Simulation summary

(0 1 0)-oriented ordered Ge0.5Si0.5O2 surface (Pc), 21.2 Å thin film by DFT-PBE (remark: doubtful: it includes the strain energy of another functional's geometry) → surface energy 1.36 J/m^2
ScAl4GaN6 (Cm) by DFT (r2SCAN) (remark: doubtful: it includes the strain energy of another functional's geometry) → enthalpy of formation -1.33 eV/atom
TaNbN2 (P-6m2) by DFT-PBE → lattice parameter a 2.973 Å, lattice constant c 5.592 Å, density ρ 11.71 g/cm^3, mean nearest-neighbour distance 2.213 Å, shortest nearest-neighbor distance 2.212 Å
MgCdSnGeO6 (R3) by MACE-MPA-0 (machine-learned potential) → Hill shear modulus 82.99 GPa, aggregate Young's modulus Y (VRH) 213.9 GPa, C11 303.7 GPa, C12 125.9 GPa, C13 104.1 GPa, C33 252.6 GPa
(11-20)-oriented TaSiC2 surface (R3m), 6.4 Å thin film by rev-vdW-DF2 (remark: doubtful: it includes the strain energy of another functional's geometry) → surface energy 2.10 J/m^2
MnO2 (P42nm), H_O center, site fraction 1/24 by DFT-PBE → M_tot per cell 0.948 μB, highest spin moment of any atom 2.601 μB
(0 1 0)-oriented YSc2In2N5 surface (Imm2), 6.9 Å thin film by DFT-PBE → electron affinity χ 2.83 eV
(1 0 0)-oriented ScTaO4 surface (I-4m2), 5.9 Å thin film by DFT (r2SCAN) → mean nearest-neighbour distance 1.935 Å, slab thickness between the outermost nuclei 4.998 Å, shortest nearest-neighbor distance 1.836 Å